DFT results

Q: What does r2SCAN give for a Zn atom (bonded to 4 O at 1.94 to 2.08 Å) in a-InGaZnO4 model prepared by cooling at 270 K/ps (defect-free, quenched sample 3) (remark: such values missed their lab check; a learned potential made the glass)?
A: The ⁶⁷Zn quadrupolar coupling constant C_Q is 15.8 MHz and the EFG tensor asymmetry is 0.45.